Simulation summary

r2SCAN+rVV10//rev-vdW-DF2 run on CH2C(O)O adsorbate on Pt(111) (remark: the same calculation in rev-vdW-DF2 missed its lab check) finished: formation energy (against CH4(g), H2O(g) and H2(g)) = 3.05 eV
r2SCAN+rVV10//rev-vdW-DF2 run on Ru(C2H5)(CO)2 adsorbate on Ru(0001) (remark: the same calculation in rev-vdW-DF2 missed its lab check) finished: formation energy (against Ru(s), CH4(g), H2O(g) and H2(g)) = 3.87 eV